Calculated properties

At the r2SCAN level, a neutral U vacancy in U2O2Te (space group I4/mmm) (25-atom cell) shows a total magnetization of the cell of 24 μ_B and a maximum atom-resolved spin moment of 2.504 μ_B.

At the r2SCAN level, the neutral C vacancy in rhodochrosite (manganese(II) carbonate) (supercell of 40 atoms) shows a total magnetization of the cell of 2.001 μ_B and a maximum atom-resolved spin moment of 4.567 μ_B.

According to PBEsol, Ca substituting for Ta in Ba2LaTaO6 (space group R-3) (1 in 4) has a total magnetization of the cell of 3 μ_B and a maximum atom-resolved spin moment of 0.376 μ_B.

At the r²SCAN+D3(BJ) level, the neutral S vacancy in trigonal Zr2Hf2SSe7 (space group P3m1) (supercell of 48 atoms) (remark: doubtful: the moment doesn't fit the electron count, so bands are partly filled on this k-mesh) shows a total magnetization of the cell of 1.125 μ_B and a maximum atom-resolved spin moment of 0.124 μ_B.

At the r2SCAN level, the neutral Li vacancy in monoclinic lithium chromium diphosphate (space group P2_1) (supercell of 44 atoms) shows a total magnetization of the cell of 11 μ_B and a maximum atom-resolved spin moment of 2.490 μ_B.

At the MS0 level, an Y atom occupying a Ti lattice site in cubic strontium titanium oxide (on 1 of 8 sublattice sites) (remark: doubtful) shows a total magnetization of the cell of 0.017 μ_B and a maximum atom-resolved spin moment of 0.001 μ_B.

At the optPBE-vdW level, a Sr atom occupying a Ca lattice site in monoclinic CoCa2TeO6 (space group P2_1/c) (on 1 of 8 sublattice sites) shows a total magnetization of the cell of 12 μ_B and a maximum atom-resolved spin moment of 2.557 μ_B.

At the r2SCAN level, a F atom occupying an O lattice site (site 1 of 2) in tetragonal Sn2MoO6 (space group P4_2/mnm) (on 1 of 24 sublattice sites) shows a total magnetization of the cell of 9 μ_B and a maximum atom-resolved spin moment of 1.818 μ_B.